First-principles data

[PBE] osbornite (TiN), neutral N vacancy defect, 32 atoms/cell: density of states within about 0.4 eV of the Fermi level = 0.431 states/eV per atom